Relaxed structures from a DFT study of Si on Ga's site at the Ga core of the 30° Shockley partial in GaSb (F-43m)

They can include metastable forms and reference structures, such as a clean host or a free molecule. Learned potentials proposed many of the starting structures, and made any amorphous part.

The defect in the perfect supercell (Ga287Sb288Si, charge -1), relaxed in r2SCAN:
576
Lattice="22.5373 -21.2484 0 22.5373 21.2484 0 0 0 17.3492" pbc="T T T"
Sb 22.538 -18.595 -0.001
Ga 25.042 -17.709 -0.001
Ga 27.546 -14.168 0
Sb 12.519 -11.514 -0.001
Sb 27.546 -11.511 -0.001
Ga 15.023 -10.63 -0.001
Ga 22.535 -10.628 0
Ga 30.049 -10.628 0.003
Sb 15.024 -7.975 -0.001
Sb 22.537 -7.972 -0.001
Ga 10.015 -7.086 0.001
Ga 17.527 -7.088 0
Ga 25.04 -7.084 0.001
Ga 32.562 -7.069 0.017
Sb 10.015 -4.431 -0.001
Sb 17.528 -4.433 0
Sb 25.038 -4.429 -0.001
Sb 40.074 -4.423 0.01
Ga 35.044 -3.561 0.017
Ga 5.008 -3.543 0.002
Ga 12.519 -3.547 0.001
Ga 20.03 -3.546 0.001
Ga 27.538 -3.54 -0.001
Sb 5.007 -0.888 -0.001
Sb 12.518 -0.892 0
Sb 20.03 -0.89 0.001
Sb 42.572 -0.887 0.003
Ga 0.002 0 0.002
Ga 7.51 -0.004 0.001
Ga 15.022 -0.009 0.002
Ga 22.533 -0.003 0
Ga 37.562 -0.006 0.003
Sb 15.023 2.647 0.003
Sb 37.562 2.648 -0.002
Sb 7.51 2.652 -0.001
Sb 22.535 2.652 0.001
Ga 10.013 3.534 0.003
Ga 17.525 3.533 0.005
Ga 25.038 3.539 0
Ga 32.552 3.537 0
Ga 40.065 3.535 -0.001
Sb 10.013 6.19 0.002
Sb 17.529 6.189 0.004
Sb 25.04 6.194 0.001
Sb 32.553 6.193 0
Ga 12.517 7.064 0.005
Ga 20.032 7.074 0.002
Ga 27.543 7.081 0.002
Ga 35.056 7.079 0
Sb 12.514 9.723 0.009
Sb 20.037 9.73 0.001
Sb 27.545 9.736 0.002
Ga 22.54 10.621 0.002
Ga 30.049 10.622 0.002
Sb 22.538 13.276 0.004
Sb 30.048 13.277 0.001
Ga 25.042 14.164 0.005
Sb 25.042 16.819 0.003
Ga 20.045 17.71 0.006
Ga 21.286 -17.708 2.168
Sb 21.287 -15.053 2.165
Sb 28.796 -15.054 2.168
Ga 16.277 -14.171 2.167
Ga 23.79 -14.167 2.167
Sb 16.277 -11.515 2.166
Sb 23.791 -11.512 2.166
Sb 31.297 -11.516 2.171
Ga 11.268 -10.627 2.169
Ga 18.78 -10.629 2.167
Ga 26.294 -10.625 2.169
Sb 11.268 -7.972 2.168
Sb 18.782 -7.973 2.167
Sb 26.302 -7.97 2.164
Sb 33.798 -7.979 2.176
Ga 13.772 -7.088 2.169
Ga 21.284 -7.085 2.169
Ga 28.807 -7.082 2.163
Ga 36.284 -7.069 2.174
Sb 6.26 -4.429 2.169
Sb 13.772 -4.433 2.168
Sb 21.283 -4.43 2.169
Sb 28.793 -4.428 2.165
Sb 36.313 -4.422 2.176
Ga 8.764 -3.544 2.169
Ga 16.275 -3.548 2.17
Ga 23.785 -3.542 2.169
Ga 31.29 -3.535 2.173
Ga 38.818 -3.536 2.179
Sb 1.253 -0.887 2.169
Sb 8.763 -0.889 2.168
Sb 16.275 -0.892 2.169
Sb 23.787 -0.887 2.168
Sb 31.299 -0.883 2.164
Sb 38.816 -0.884 2.171
Ga 3.756 -0.001 2.17
Ga 11.267 -0.006 2.17
Ga 18.778 -0.005 2.171
Ga 26.288 0.001 2.167
Ga 33.807 -0.012 2.164
Ga 41.321 0.001 2.173
Sb 33.809 2.645 2.163
Sb 3.756 2.653 2.167
Sb 11.267 2.65 2.169
Sb 18.779 2.651 2.172
Sb 26.291 2.656 2.167
Sb 41.32 2.655 2.167
Ga 6.258 3.538 2.17
Ga 13.771 3.532 2.172
Ga 21.282 3.537 2.171
Ga 28.794 3.543 2.168
Ga 36.31 3.537 2.168
Sb 13.771 6.189 2.173
Sb 21.285 6.193 2.171
Sb 28.797 6.197 2.169
Sb 36.31 6.192 2.166
Ga 8.761 7.076 2.172
Ga 16.27 7.083 2.167
Ga 23.788 7.081 2.171
Ga 31.301 7.081 2.17
Sb 16.274 9.746 2.164
Sb 23.789 9.736 2.171
Sb 31.301 9.736 2.17
Ga 11.261 10.613 2.179
Ga 18.782 10.618 2.167
Ga 26.293 10.624 2.172
Sb 18.767 13.274 2.164
Sb 26.293 13.279 2.173
Ga 21.276 14.166 2.166
Ga 28.797 14.164 2.172
Sb 21.288 16.82 2.174
Ga 23.792 17.707 2.172
Sb 22.539 -18.593 4.336
Ga 25.042 -17.707 4.337
Sb 17.531 -15.053 4.335
Sb 25.041 -15.052 4.335
Ga 20.034 -14.167 4.335
Ga 27.544 -14.167 4.338
Sb 12.521 -11.513 4.336
Sb 20.035 -11.512 4.334
Sb 27.544 -11.511 4.338
Ga 15.025 -10.628 4.336
Ga 22.538 -10.625 4.337
Ga 30.046 -10.625 4.341
Sb 15.026 -7.973 4.336
Sb 22.542 -7.97 4.335
Sb 30.048 -7.97 4.338
Ga 10.015 -7.084 4.338
Ga 17.529 -7.087 4.337
Ga 25.045 -7.083 4.335
Ga 32.545 -7.078 4.345
Sb 10.017 -4.429 4.337
Sb 17.529 -4.431 4.337
Sb 25.039 -4.428 4.335
Sb 32.549 -4.425 4.334
Sb 40.071 -4.428 4.341
Ga 5.009 -3.542 4.339
Ga 12.52 -3.545 4.338
Ga 20.03 -3.543 4.339
Ga 27.54 -3.539 4.336
Ga 35.049 -3.537 4.345
Sb 5.009 -0.887 4.337
Sb 12.52 -0.89 4.337
Sb 20.031 -0.887 4.339
Sb 27.544 -0.884 4.333
Sb 35.059 -0.885 4.338
Sb 42.573 -0.885 4.339
Ga 0.002 0.001 4.339
Ga 7.512 -0.002 4.338
Ga 15.023 -0.006 4.339
Ga 22.534 -0.001 4.338
Ga 30.046 0.005 4.335
Ga 37.562 0.002 4.341
Sb 7.512 2.653 4.337
Sb 15.024 2.65 4.34
Sb 22.536 2.655 4.338
Sb 30.049 2.658 4.335
Sb 37.563 2.656 4.338
Ga 10.015 3.536 4.339
Ga 17.525 3.542 4.34
Ga 25.038 3.542 4.338
Ga 32.555 3.537 4.334
Ga 40.067 3.541 4.337
Sb 10.015 6.192 4.339
Sb 17.526 6.2 4.337
Sb 25.04 6.197 4.338
Sb 32.556 6.192 4.335
Ga 12.517 7.075 4.342
Ga 20.03 7.081 4.339
Ga 27.544 7.084 4.339
Ga 35.058 7.08 4.337
Sb 12.52 9.731 4.342
Sb 20.031 9.737 4.337
Sb 27.544 9.739 4.34
Ga 15.02 10.621 4.339
Ga 22.535 10.625 4.339
Ga 30.049 10.624 4.34
Sb 15.026 13.276 4.327
Sb 22.53 13.279 4.336
Sb 30.049 13.279 4.339
Ga 17.527 14.167 4.339
Ga 25.036 14.166 4.34
Sb 25.043 16.82 4.34
Ga 20.036 17.71 4.343
Ga 21.286 -17.707 6.505
Sb 21.286 -15.052 6.503
Sb 28.796 -15.053 6.505
Ga 16.278 -14.167 6.505
Ga 23.789 -14.166 6.505
Sb 16.279 -11.512 6.503
Sb 23.79 -11.511 6.505
Sb 31.299 -11.513 6.507
Ga 11.269 -10.625 6.506
Ga 18.782 -10.627 6.504
Ga 26.291 -10.624 6.507
Sb 11.27 -7.97 6.505
Sb 18.784 -7.972 6.504
Sb 26.292 -7.969 6.506
Sb 33.805 -7.972 6.504
Ga 13.774 -7.086 6.506
Ga 21.288 -7.084 6.506
Ga 28.792 -7.08 6.506
Ga 36.305 -7.081 6.507
Sb 6.261 -4.428 6.507
Sb 13.773 -4.431 6.505
Sb 21.285 -4.429 6.505
Sb 28.793 -4.425 6.502
Sb 36.312 -4.427 6.503
Ga 8.765 -3.543 6.507
Ga 16.276 -3.545 6.507
Ga 23.786 -3.541 6.506
Ga 31.293 -3.535 6.502
Ga 38.814 -3.537 6.508
Sb 1.254 -0.886 6.506
Sb 8.765 -0.888 6.505
Sb 16.277 -0.89 6.506
Sb 23.789 -0.886 6.504
Sb 31.299 -0.882 6.502
Sb 38.816 -0.884 6.507
Ga 3.757 0 6.506
Ga 11.268 -0.004 6.507
Ga 18.778 0.001 6.509
Ga 26.291 0.001 6.504
Ga 33.801 0.005 6.505
Ga 41.32 0.002 6.508
Sb 3.756 2.655 6.504
Sb 11.268 2.652 6.506
Sb 18.778 2.658 6.509
Sb 26.294 2.656 6.504
Sb 33.806 2.658 6.506
Sb 41.32 2.656 6.505
Ga 6.26 3.54 6.506
Ga 13.771 3.536 6.509
Ga 21.282 3.541 6.508
Ga 28.796 3.544 6.505
Ga 36.31 3.542 6.507
Sb 13.772 6.192 6.509
Sb 21.283 6.197 6.507
Sb 28.798 6.198 6.505
Sb 36.312 6.197 6.505
Ga 8.761 7.079 6.508
Ga 16.273 7.081 6.509
Ga 23.786 7.084 6.508
Ga 31.303 7.08 6.507
Sb 16.275 9.738 6.507
Sb 23.787 9.739 6.507
Sb 31.303 9.736 6.505
Ga 11.263 10.621 6.508
Ga 18.778 10.623 6.507
Ga 26.291 10.626 6.509
Sb 18.778 13.278 6.507
Sb 26.288 13.28 6.509
Ga 21.282 14.165 6.509
Ga 28.794 14.165 6.509
Sb 21.288 16.82 6.509
Ga 23.791 17.708 6.509
Sb 22.538 -18.593 8.672
Ga 25.041 -17.707 8.674
Sb 17.53 -15.053 8.672
Sb 25.041 -15.053 8.673
Ga 20.034 -14.167 8.673
Ga 27.544 -14.167 8.675
Sb 12.522 -11.512 8.673
Sb 20.034 -11.513 8.672
Sb 27.543 -11.512 8.674
Ga 15.026 -10.627 8.674
Ga 22.536 -10.626 8.675
Ga 30.044 -10.625 8.674
Sb 15.027 -7.972 8.673
Sb 22.539 -7.971 8.675
Sb 30.045 -7.97 8.672
Ga 10.016 -7.084 8.675
Ga 17.53 -7.086 8.674
Ga 25.042 -7.083 8.678
Ga 32.543 -7.078 8.664
Sb 10.017 -4.429 8.674
Sb 17.529 -4.431 8.674
Sb 25.039 -4.428 8.673
Sb 32.55 -4.424 8.666
Sb 40.068 -4.427 8.672
Ga 5.009 -3.542 8.676
Ga 12.521 -3.544 8.675
Ga 20.032 -3.543 8.675
Ga 27.539 -3.539 8.671
Ga 35.049 -3.533 8.662
Sb 5.008 -0.887 8.674
Sb 12.52 -0.889 8.675
Sb 20.033 -0.888 8.674
Sb 27.544 -0.884 8.671
Sb 35.057 -0.882 8.671
Sb 42.573 -0.885 8.674
Ga 0.002 0.001 8.675
Ga 7.511 -0.002 8.675
Ga 15.024 -0.004 8.676
Ga 22.535 -0.002 8.675
Ga 30.046 0.005 8.671
Ga 37.561 0.003 8.674
Sb 7.511 2.654 8.674
Sb 15.024 2.652 8.676
Sb 22.537 2.654 8.674
Sb 30.05 2.659 8.673
Sb 37.563 2.657 8.675
Ga 10.015 3.537 8.676
Ga 17.525 3.543 8.68
Ga 25.04 3.541 8.674
Ga 32.554 3.54 8.679
Ga 40.067 3.541 8.675
Sb 10.014 6.193 8.675
Sb 17.524 6.202 8.681
Sb 25.041 6.196 8.673
Sb 32.556 6.195 8.676
Ga 12.517 7.077 8.678
Ga 20.029 7.081 8.678
Ga 27.545 7.083 8.675
Ga 35.059 7.082 8.675
Sb 12.519 9.733 8.673
Sb 20.03 9.738 8.676
Sb 27.546 9.738 8.675
Ga 15.019 10.623 8.677
Ga 22.534 10.625 8.678
Ga 30.05 10.623 8.675
Sb 15.022 13.279 8.687
Sb 22.527 13.28 8.682
Sb 30.05 13.278 8.674
Ga 17.525 14.167 8.676
Ga 25.035 14.165 8.681
Sb 25.042 16.82 8.676
Ga 20.035 17.71 8.677
Ga 21.286 -17.709 10.842
Sb 21.286 -15.054 10.841
Sb 28.796 -15.054 10.842
Ga 16.277 -14.17 10.843
Ga 23.789 -14.168 10.843
Sb 16.277 -11.515 10.841
Sb 23.788 -11.513 10.842
Sb 31.296 -11.515 10.842
Ga 11.268 -10.626 10.843
Ga 18.78 -10.629 10.843
Ga 26.29 -10.625 10.844
Sb 11.269 -7.971 10.842
Sb 18.781 -7.973 10.842
Sb 26.299 -7.97 10.845
Sb 33.794 -7.978 10.829
Ga 13.773 -7.087 10.843
Ga 21.284 -7.086 10.844
Ga 28.803 -7.082 10.848
Ga 36.278 -7.065 10.844
Sb 6.26 -4.429 10.843
Sb 13.773 -4.431 10.842
Sb 21.284 -4.43 10.843
Sb 28.792 -4.428 10.839
Sb 36.311 -4.419 10.827
Ga 8.764 -3.543 10.844
Ga 16.276 -3.547 10.844
Ga 23.786 -3.543 10.843
Ga 31.29 -3.534 10.83
Ga 38.817 -3.535 10.838
Sb 1.251 -0.888 10.844
Sb 8.763 -0.888 10.843
Sb 16.276 -0.891 10.843
Sb 23.788 -0.888 10.842
Sb 31.299 -0.882 10.839
Sb 38.815 -0.883 10.841
Ga 3.755 -0.002 10.844
Ga 11.267 -0.004 10.844
Ga 18.778 -0.005 10.844
Ga 26.289 0.001 10.841
Ga 33.806 -0.008 10.847
Ga 41.321 0.001 10.843
Sb 33.809 2.649 10.846
Sb 3.755 2.653 10.841
Sb 11.267 2.652 10.844
Sb 18.78 2.652 10.844
Sb 26.292 2.655 10.841
Sb 41.32 2.654 10.842
Ga 6.258 3.538 10.843
Ga 13.771 3.534 10.846
Ga 21.283 3.537 10.844
Ga 28.795 3.543 10.843
Ga 36.309 3.54 10.845
Sb 13.771 6.191 10.844
Sb 21.285 6.193 10.842
Sb 28.797 6.197 10.843
Sb 36.31 6.195 10.843
Ga 8.761 7.077 10.844
Ga 23.788 7.08 10.843
Ga 31.301 7.082 10.844
Sb 23.79 9.736 10.843
Sb 31.302 9.737 10.843
Ga 11.26 10.614 10.839
Ga 18.778 10.621 10.848
Ga 26.294 10.623 10.845
Sb 26.293 13.278 10.845
Ga 28.797 14.164 10.844
Sb 21.286 16.82 10.844
Ga 23.791 17.706 10.846
Ga 16.27 7.086 10.854
Sb 16.27 9.751 10.852
Sb 18.762 13.277 10.852
Ga 21.274 14.165 10.856
Sb 22.538 -18.595 13.01
Ga 25.041 -17.709 13.012
Sb 17.529 -15.058 13.01
Sb 25.042 -15.054 13.01
Ga 20.032 -14.171 13.011
Ga 27.545 -14.168 13.012
Sb 12.52 -11.514 13.011
Sb 20.032 -11.516 13.01
Sb 27.543 -11.512 13.012
Ga 15.024 -10.629 13.011
Ga 22.535 -10.628 13.012
Ga 30.046 -10.628 13.011
Sb 15.024 -7.974 13.01
Sb 22.537 -7.973 13.011
Sb 30.059 -7.973 13.02
Ga 10.015 -7.086 13.012
Ga 17.527 -7.088 13.012
Ga 25.039 -7.085 13.012
Ga 32.558 -7.066 12.989
Sb 10.015 -4.43 13.011
Sb 17.528 -4.433 13.011
Sb 25.038 -4.43 13.01
Sb 32.537 -4.419 13.004
Sb 40.074 -4.421 13.004
Ga 35.04 -3.559 12.988
Ga 5.007 -3.544 13.013
Ga 12.519 -3.546 13.012
Ga 20.03 -3.546 13.013
Ga 27.538 -3.54 13.008
Sb 5.006 -0.889 13.011
Sb 12.519 -0.891 13.011
Sb 20.031 -0.89 13.012
Sb 27.542 -0.886 13.008
Sb 35.063 -0.901 13.019
Sb 42.571 -0.886 13.011
Ga 0.001 0 13.014
Ga 7.51 -0.003 13.013
Ga 15.022 -0.008 13.013
Ga 22.533 -0.004 13.012
Ga 30.043 0.002 13.008
Ga 37.562 -0.003 13.012
Sb 15.023 2.648 13.013
Sb 7.51 2.652 13.011
Sb 22.535 2.652 13.011
Sb 30.048 2.656 13.01
Sb 37.561 2.651 13.012
Ga 10.013 3.534 13.014
Ga 17.526 3.533 13.014
Ga 25.038 3.539 13.011
Ga 32.552 3.539 13.012
Ga 40.066 3.535 13.012
Sb 10.012 6.191 13.012
Sb 17.53 6.189 13.012
Sb 25.04 6.194 13.011
Sb 32.553 6.194 13.012
Ga 12.517 7.063 13.017
Ga 20.034 7.074 13.013
Ga 27.544 7.081 13.013
Ga 35.056 7.08 13.012
Sb 12.512 9.722 13.006
Sb 20.036 9.731 13.009
Sb 27.545 9.736 13.012
Ga 15.008 10.603 13.036
Ga 22.54 10.619 13.014
Ga 30.049 10.622 13.013
Sb 15.007 13.287 13.035
Sb 22.539 13.274 13.013
Sb 30.049 13.277 13.012
Ga 17.538 14.181 13.037
Ga 25.043 14.164 13.015
Sb 25.041 16.818 13.014
Ga 20.045 17.711 13.015
Ga 21.283 -17.714 15.181
Sb 21.285 -15.059 15.178
Sb 28.8 -15.05 15.179
Ga 16.275 -14.172 15.179
Ga 23.788 -14.17 15.18
Sb 16.276 -11.517 15.178
Sb 23.788 -11.515 15.179
Sb 31.304 -11.503 15.18
Ga 18.779 -10.63 15.179
Ga 26.29 -10.627 15.182
Sb 11.267 -7.973 15.18
Sb 18.78 -7.975 15.179
Sb 26.292 -7.972 15.179
Sb 33.829 -7.965 15.173
Ga 13.771 -7.088 15.18
Ga 21.283 -7.087 15.181
Ga 28.792 -7.081 15.18
Si 36.303 -7.088 15.184
Sb 36.309 -4.461 15.172
Sb 6.259 -4.43 15.181
Sb 13.771 -4.433 15.18
Sb 21.283 -4.432 15.18
Sb 28.79 -4.427 15.176
Ga 38.837 -3.558 15.183
Ga 8.763 -3.545 15.181
Ga 16.275 -3.548 15.181
Ga 23.785 -3.544 15.18
Ga 31.287 -3.534 15.179
Sb 1.252 -0.888 15.181
Sb 8.762 -0.89 15.18
Sb 16.275 -0.893 15.181
Sb 23.786 -0.889 15.179
Sb 31.297 -0.882 15.176
Sb 38.805 -0.9 15.18
Ga 3.756 -0.001 15.181
Ga 11.266 -0.007 15.182
Ga 18.777 -0.006 15.182
Ga 26.288 -0.001 15.178
Ga 33.801 -0.004 15.179
Ga 41.316 -0.012 15.184
Sb 11.265 2.649 15.182
Sb 18.778 2.65 15.183
Sb 41.315 2.645 15.179
Sb 3.757 2.654 15.178
Sb 26.291 2.654 15.179
Sb 33.805 2.65 15.179
Ga 6.26 3.541 15.181
Ga 13.77 3.529 15.184
Ga 21.282 3.535 15.182
Ga 28.793 3.541 15.18
Ga 36.308 3.537 15.181
Sb 13.772 6.185 15.184
Sb 21.285 6.191 15.181
Sb 28.796 6.196 15.18
Sb 36.309 6.192 15.179
Ga 8.768 7.083 15.184
Ga 16.276 7.062 15.184
Ga 23.788 7.078 15.182
Ga 31.3 7.08 15.182
Sb 16.285 9.721 15.181
Sb 23.791 9.734 15.182
Sb 31.301 9.735 15.181
Ga 11.284 10.6 15.184
Ga 18.789 10.61 15.181
Ga 26.294 10.622 15.183
Ga 33.804 10.621 15.181
Sb 18.794 13.266 15.181
Sb 26.292 13.277 15.184
Ga 21.297 14.165 15.184
Ga 28.796 14.163 15.183
Sb 21.288 16.819 15.184
Ga 23.792 17.706 15.185
Sb 17.529 -15.058 17.346
Sb 25.043 -15.053 17.347
Ga 20.032 -14.171 17.347
Sb 20.032 -11.516 17.347
Sb 30.062 -7.972 17.336
Sb 32.54 -4.422 17.347
Sb 27.541 -0.886 17.346
Sb 35.063 -0.903 17.336
Ga 30.042 0.002 17.347
Sb 30.047 2.656 17.347
Ga 15.012 10.6 17.333
Sb 15.014 13.282 17.326
Ga 17.543 14.179 17.332
